Computed values

TASK on r²SCAN geometries run on cubic In₂O₃ (space group Ia-3) in which Sn replaces 1.56% of the In atoms (4.8×10²⁰ cm⁻³), neutral dopant in a periodic supercell, site coordinated by 6 O, undoped r2SCAN lattice parameters, site symmetry -3, without SOC (remark: not checked against measurements; another form is close in energy, and other methods may prefer it) finished: free-electron density normalized to the dopant density (n/N_dop) = 1
r2SCAN run on Ge, substitutional Ta, lowest-energy configuration for each charge state finished: (0/-) thermodynamic transition level above the valence band edge = 0.13 eV, pressure derivative of the (0/-1) level position above the valence-band maximum = 2 meV/GPa, pressure coefficient of the (0/-1) transition level relative to the conduction band, as depth below the CBM = 44 meV/GPa